Calculated properties

Ba2SrAu2Al2O5 (I212121) by DFT-r2SCAN → volumetric mass density 6.47 g/cc, formation energy with respect to competing phases 93 meV per atom, cohesive energy (E_coh) 5.39 eV atom⁻¹